Calculated properties

HISS predicts that Mo3MnAl2C2 (P3m1) has a net spin moment of 0.33 μ_B/atom.

rev-vdW-DF2 gives the (100) surface plane of Ca$_{2}$Ni$_{2}$Zn (#71) (8.2-Å-thick slab) a work function Φ of 3.26 eV.

rVV10 gives BiSb$_{3}$S$_{3}$Te$_{3}$ (#6) a cell volume per atom of 30.8 Å3/atom.

DFT-PBEsol gives the (100) surface plane of Au$_{2}$Cu$_{2}$SnBi (#107) (6.3-Å-thick slab) (remark: doubtful) an electronic density of states near the Fermi level (within about 0.2 eV) of 0.334 states/eV per atom.

DFT-r2SCAN predicts that the (110) surface plane of Pd$_{2}$NiTe$_{4}$ (#12) (7.6-Å-thick slab) has a surface energy σ of 0.37 J/m2.

DFT-HSE06 gives CaSbO$_{4}$ (#2) a cell parameter a of 5.213 Å, a unit-cell parameter b of 5.559 Å, a c of 6.218 Å, a crystal density of 4.406 g/cm³, an average nearest-neighbour interatomic distance of 1.906 Å and a closest atom–atom distance of 1.420 Å.

MS-B86bl predicts that the (100) surface plane of Ag$_{4}$Al$_{5}$ (#2) (8.1-Å-thick slab) (remark: doubtful: it includes the strain energy of another functional's geometry) has a surface energy σ of 1.03 J/m2.

DFT-r2SCAN gives the (100) surface plane of TaRh$_{8}$ (#139) (8.1-Å-thick slab) an electronic density of states near the Fermi level (within about 0.2 eV) of 1.238 states/eV per atom.

DFT-PBEsol predicts that the (10-11) surface plane of Co$_{2}$Al$_{3}$ (#166) (9.4-Å-thick slab) has a surface energy σ of 1.71 J/m2.

PET-OMat-S (machine-learned potential) predicts that GaAlNP (#31) has an isotropic shear modulus μ (Hill approximation) of 60.57 GPa, a polycrystalline Young's modulus (Hill) of 152.2 GPa, a VRH Poisson's ratio of 0.256 and a hardness (Vickers, empirical estimate) of 9.147 GPa.

DFT-HSE06 gives NaLi$_{2}$AsO$_{4}$ (#31) a calculated smallest valence-to-conduction band gap at the same k-point of 6.280 eV.

rMS-RPBEl gives a sheet of AuCoF6 (P-1) (1 layer) an ionization potential (IP) of 8.18 eV.

DFT-PBEsol predicts that Au$_{4}$Ag$_{7}$Sb (#12) has an electronic density of states near the Fermi level (within about 0.4 eV) of 0.262 states/eV per atom.

PET-OMAD-S (machine-learned potential) predicts that ordered Sr$_{0.5}$Ca$_{0.5}$Ag$_{2}$ (#5) has an enthalpy of mixing ΔH$_{mix}$ from the Imma end members CaAg$_{2}$ and SrAg$_{2}$ of 5.528 meV per atom.

WC predicts that KBiSSe (R3m) has a calculated band gap E$_{g}$ of 1.21 eV.

r²SCAN+D3(BJ)-ATM gives $\mathrm{Si_{As}}$ (site 3 of 3) in ScAs$_{3}$S$_{6}$ (#11) (1-in-12 replacement) a total magnetic moment per cell of 1 μ_B and a largest on-site spin moment of 0.201 μ_B.

rev-vdW-DF2 gives Ca substituting for Mo in cubic perovskite BaMoO3 (Pm-3m) (1 in 8) (remark: doubtful) a substitution energy of -2.36 eV.

DFT-HSE06 predicts that neutral $\mathrm{Zn_{i}}$ in Ba$_{2}$Pt$_{3}$Zn$_{6}$ (#157) (simulation box of 33 atoms) has an electronic density of states near the Fermi level (within about 0.4 eV) of 0.324 states/eV per atom.

DFT-r2SCAN predicts that the (10-10) surface plane of La$_{3}$AgAl$_{3}$Ge$_{2}$ (#189) (6.3-Å-thick slab) has a work function Φ of 2.52 eV.

DFT-PBEsol predicts that MnIr$_{3}$ (#194) (remark: not the ground state) has a net spin moment of 0.39 μ_B/atom.

DFT-r2SCAN predicts that GdBiO$_{3}$ (#8) has a heat of formation of -2.46 eV per atom.

MACE-MPA-0 (machine-learned potential) gives NiAg$_{2}$Ir$_{4}$ (#8) a θ$_{D}$ from elastic constants of 303.2 K.

optB88-vdW predicts that $\mathrm{Ti_{Hf}}$ (14-fold site) in Hf$_{4}$O (#221) (1-in-32 replacement) has an electronic density of states near the Fermi level (within about 0.4 eV) of 0.765 states/eV per atom.

WC predicts that Cu substituting for Rh (site 3 of 3) in Ru5Rh3Pt2 (P3m1) (16.7% Cu) has an electronic density of states near the Fermi level (within about 0.4 eV) of 1.136 states/eV per atom.

DFT (LDA) predicts that a sheet of ordered NiSe$_{0.5}$S$_{1.5}$ (#164) (2 layers thick) has a work function Φ of 5.54 eV.

DD-r²SCANH gives Mn$_{2}$SCl$_{2}$ (#12) a calculated widest gap in the density of states around E$_{F}$ of 4.278 eV, a calculated energy gap between occupied and unoccupied states of 4.278 eV and a largest on-site spin moment of 4.553 μ_B.

HSE12 gives the (001) surface plane of Mn$_{5}$Ga$_{6}$ (#71) (11.8-Å-thick slab) a work function Φ of 4.28 eV.

WC gives the (100) surface of Nb3Al2 (P4/mbm) (17.4 Å film) (remark: doubtful: it includes the strain energy of another functional's geometry) a surface energy σ of 2.61 J/m2.

MACE-MPA-0 (machine-learned potential) predicts that neutral $\mathrm{Hf_{Al}}$ (next to 8 Al and 4 Hf) in HfCr$_{2}$Al$_{5}$ (#12) (relative to the pure elements, supercell of 32 atoms) has a ΔE$_{f}$ of 0.97 eV.

N12 predicts that Y$_{3}$Sb$_{2}$Se (#164) (remark: doubtful: it includes the strain energy of another functional's geometry) has a heat of formation of -1.24 eV per atom.

DFT-r2SCAN gives the (0001) surface of Au2Bi3 (P63/mmc) (20.0 Å film) a surface energy σ of 0.47 J/m2.

r²SCAN+D3(BJ)-ATM gives I substituting for Se in TiSe (P-6m2) (1 in 18) an electronic density of states near the Fermi level (within about 0.4 eV) of 0.391 states/eV per atom.